First-principles data

ordered Sn0.75Ge0.25Se [R3m] by PET-MAD-S 1.6 (machine-learned potential) -> formation enthalpy -0.36 eV per atom